1. strontium iridium oxide Sr2IrO5 (Pnma, #62): r2SCAN (remark: has imaginary modes) min. phonon freq. (imag. as negative) -102 cm^-1, highest lattice vibrational frequency 773 cm^-1
2. Ba2AgInO4 (P4/mmm): r2SCAN (remark: has imaginary modes) min. phonon freq. (imag. as negative) -40 cm^-1, highest lattice vibrational frequency 741 cm^-1, highest LO phonon frequency at Γ 691 cm^-1
3. sodium nickel iron fluoride Na2NiFeF7 (Imma, #74): r²SCAN+U (remark: has imaginary modes) min. phonon freq. (imag. as negative) -57 cm^-1, highest lattice vibrational frequency 615 cm^-1, highest LO phonon frequency at Γ 604 cm^-1
4. AgZn(SO4)2 (C2/m, #12): r2SCAN (remark: has imaginary modes) min. phonon freq. (imag. as negative) -88 cm^-1
5. RbAlF4 (rubidium tetrafluoroaluminate) (P4/mmm, #123): r2SCAN (remark: has imaginary modes) min. phonon freq. (imag. as negative) -75 cm^-1, highest lattice vibrational frequency 779 cm^-1, highest LO phonon frequency at Γ 773 cm^-1
6. KBiF6 (Ia-3): r2SCAN (remark: has imaginary modes) min. phonon freq. (imag. as negative) -27 cm^-1, highest lattice vibrational frequency 589 cm^-1, highest LO phonon frequency at Γ 589 cm^-1
7. bismuth iron fluoride Bi2FeF8 (C2/m, #12): r²SCAN+U (remark: has imaginary modes) min. phonon freq. (imag. as negative) -40 cm^-1, highest lattice vibrational frequency 576 cm^-1, highest LO phonon frequency at Γ 576 cm^-1
8. La3Ga5GeO14 (P321): r2SCAN (remark: has imaginary modes) min. phonon freq. (imag. as negative) -27 cm^-1, highest lattice vibrational frequency 772 cm^-1
9. Ba3CaPa2O9 (P-3m1): r2SCAN (remark: has imaginary modes) min. phonon freq. (imag. as negative) -154 cm^-1, highest lattice vibrational frequency 784 cm^-1
10. SrYAuTe2Se (Cmcm, #63): r²SCAN+rVV10 (remark: has imaginary modes) min. phonon freq. (imag. as negative) -23 cm^-1, highest lattice vibrational frequency 194 cm^-1, highest LO phonon frequency at Γ 194 cm^-1
11. calcium lanthanum iron oxide CaLa2FeO6 (C2/m, #12): r²SCAN+U (remark: has imaginary modes) min. phonon freq. (imag. as negative) -78 cm^-1, highest lattice vibrational frequency 689 cm^-1, highest LO phonon frequency at Γ 686 cm^-1
12. PbO (plumbous oxide) (Cmcm, #63): r²SCAN+rVV10 (remark: has imaginary modes) min. phonon freq. (imag. as negative) -127 cm^-1, highest lattice vibrational frequency 526 cm^-1, highest LO phonon frequency at Γ 526 cm^-1
13. K3NpO2F5 (I41/amd, #141): r2SCAN (remark: has imaginary modes) min. phonon freq. (imag. as negative) -47 cm^-1, highest lattice vibrational frequency 899 cm^-1, highest LO phonon frequency at Γ 890 cm^-1
14. gallium selenide GaSe2 (P-1, #2): r²SCAN+rVV10 (remark: has imaginary modes) min. phonon freq. (imag. as negative) -13 cm^-1, highest lattice vibrational frequency 312 cm^-1
15. CsBiCdTe3 (Cmcm): r²SCAN+rVV10 (remark: has imaginary modes) min. phonon freq. (imag. as negative) -14 cm^-1, highest lattice vibrational frequency 163 cm^-1, highest LO phonon frequency at Γ 163 cm^-1
16. Ba3In2TeO9 (P-3m1, #164): r2SCAN (remark: has imaginary modes) min. phonon freq. (imag. as negative) -55 cm^-1, highest lattice vibrational frequency 752 cm^-1